* ScAl [Pm-3m], S trapped at a vacancy of Al, S next to 1 Al and 4 Sc: r2SCAN energy quantum of the softest of the three localised sulfur vibrations with the host held fixed 28 meV, S LVM energy (middle of 3 modes, fixed host) 42 meV, vibrational quantum hν of S in a rigid host (stiffest of three modes) 42 meV
* TiSi [Pnma], S interstitial, lowest-energy site, S coordinated by 4 Ti and 4 Si: r2SCAN energy quantum of the softest of the three localised sulfur vibrations with the host held fixed 37 meV, S LVM energy (middle of 3 modes, fixed host) 43 meV, vibrational quantum hν of S in a rigid host (stiffest of three modes) 54 meV
* TiAlN2 [I41/amd], S trapped at a vacancy of N, S next to 3 Al and 3 Ti and 2 N: r2SCAN energy quantum of the softest of the three localised sulfur vibrations with the host held fixed 48 meV, S LVM energy (middle of 3 modes, fixed host) 55 meV, vibrational quantum hν of S in a rigid host (stiffest of three modes) 60 meV
* ZrSi2 [Cmcm], S migration by the interstitial mechanism, at rest S takes a site of Si and pushes that atom out, at the highest saddle for diffusion within the (010) plane, S next to 4 Si and 3 Zr, host Si displaced off the lattice sites: r2SCAN energy quantum of the softest of the three localised sulfur vibrations with the host held fixed 16 meV, S LVM energy (middle of 3 modes, fixed host) 26 meV, vibrational quantum hν of S in a rigid host (stiffest of three modes) 28 meV